HZO (HfZrO₄) (Pc, #7), Mg-for-Hf substitution next to an Y-for-Hf substitution (MgHf–YHf), polar orthorhombic phase, Hf and Zr in alternate (001) planes, charge 0, spin 1/2, about C1 symmetry, nucleus: Hf with 8 O at 2.04 to 2.63 Å, 2.63 Å from the atom with the most spin / r2SCAN on HSE06 geometries (remark: a lower, rearranged state exists) / integrated spin magnetization in the atom's Voronoi volume -0.008 electrons
silicon-I, substitutional Bi (BiSi), charge 0, spin 1/2, about Td symmetry, nucleus: Si with 4 Si at 2.36 Å, 3.86 Å from the atom with the most spin, mean of 12 alike / hybrid DFT (HSE06) (remark: the cell is far too small for this state) / integrated spin magnetization in the atom's Voronoi volume 0.009 electrons / spin-up minus spin-down p occupation in the atom's PAW sphere 0.001 electrons / Nd↑ − Nd↓ in the atom's PAW sphere 0.001 electrons
hexagonal lanthana (P3̄m1, #164), Hf-for-La substitution next to a Hf-for-La substitution (HfLa–HfLa), charge -1, spin 1/2, about C1 symmetry, nucleus: La with 7 O at 2.29 to 2.66 Å, 6.62 Å from the atom with the most spin / hybrid DFT (HSE06) (remark: this charge is never the stable one; the cell is far too small for this state) / integrated spin magnetization in the atom's Voronoi volume 0.004 electrons / Nd↑ − Nd↓ in the atom's PAW sphere 0.002 electrons / f-orbital spin population in the atom's PAW sphere 0.001 electrons
4H-silicon carbide (P6₃mc, #186), Mg-for-Si substitution next to a vanadium-for-Si substitution, 4H polytype, charge 0, spin 1/2, on the hexagonal site of Si and the quasi-cubic site of Si, about C1 symmetry, nucleus: V with 4 C at 1.82 to 1.94 Å, part of the defect, 4.98 Å from the atom with the most spin / hybrid DFT (HSE06) / integrated spin magnetization in the atom's Voronoi volume 0.001 electrons / Nd↑ − Nd↓ in the atom's PAW sphere 0.001 electrons
cubic yttria, F-for-O substitution next to a Ge-for-Y substitution (FO–GeY), charge -1, spin 1/2, on the Y site with 6 O at a mean 2.28 Å, about C1 symmetry, nucleus: Y with 1 F at 2.22 Å and 5 O at 2.23 to 2.34 Å, 3.48 Å from the atom with the most spin / hybrid DFT (HSE06) / integrated spin magnetization in the atom's Voronoi volume 0.057 electrons / net s-electron spin within the atom's projector augmented-wave sphere 0.002 electrons / spin-up minus spin-down p occupation in the atom's PAW sphere 0.011 electrons / Nd↑ − Nd↓ in the atom's PAW sphere 0.027 electrons / f-orbital spin population in the atom's PAW sphere 0.002 electrons
rock-salt magnesia, F-for-O substitution next to a Sc-for-Mg substitution (FO–ScMg), charge +1, spin 1/2, about C2v symmetry, nucleus: F with 5 Mg at 2.08 to 2.24 Å and 1 Sc at 2.26 Å, part of the defect, 2.26 Å from the atom with the most spin / r2SCAN on HSE06 geometries / integrated spin magnetization in the atom's Voronoi volume 0.044 electrons
monoclinic HfO2 (P21/c), Ta on Hf's site next to interstitial H, charge +1, spin 1/2, about C1 symmetry, nucleus: Hf with 7 O at 2.04 to 2.24 Å, 3.37 Å from the atom with the most spin / PBEsol on HSE06 geometries (remark: this charge is never the stable one) / integrated spin magnetization in the atom's Voronoi volume 0.022 electrons
zinc-blende gallium(III) arsenide (F4̄3m, #216), Ga antisite on the As site next to a Zn-for-Ga substitution (GaAs–ZnGa), charge 0, spin 1/2, about Cs symmetry, nucleus: Ga with 3 Ga at 2.40 to 2.50 Å, part of the defect and with the most spin / DD-PBE0 on HSE06 geometries (remark: probably depends on the cell's size) / integrated spin magnetization in the atom's Voronoi volume 0.197 electrons